DFT results

SnGeN2 (Ima2), (010) surface, 7.7 Å thick film | optB88-vdW | ionization potential (IP): 4.70 eV
monoclinic ZrO2 (P21/c), (010) surface, 10.4 Å thick film | PBEsol | ionization potential (IP): 3.60 eV
Al2NP (R3m), (11-20) surface, 6.9 Å film | rSCAN | ionization potential (IP): 5.52 eV
delafossite CuInO2, (11-20) surface, 6.7 Å thick film | PBE | ionization potential (IP): 4.74 eV
In5P2AsSb2 (Cm), (010) surface, 6.5 Å thick film | PBEsol | ionization potential (IP): 4.90 eV
SnBiSbTe4, sheet | r²SCAN | ionization potential (IP): 5.01 eV
InGaSe2, neutral Se-site vacancy (next to 3 Ga) in a sheet, +2% in-plane biaxial strain, 36-atom supercell | PBEsol (remark: doubtful) | ionization potential (IP): 5.46 eV
Hf2ZrSe5Te, sheet | LDA | ionization potential (IP): 5.34 eV
perovskite BaZrS3, (001) surface, 13.9 Å thick film | PBEsol | ionization potential (IP): 5.74 eV
InGaSb2 (P3m1), (11-20) surface, 8.9 Å thick film | PW91 | ionization potential (IP): 4.80 eV
α-PbO, two-dimensional structure, 3-layer slab | HSE06@PBE | ionization potential (IP): 4.88 eV
GeSiN2O (P21), (100) surface, 19.3 Å thick film | revPBE | ionization potential (IP): 6.62 eV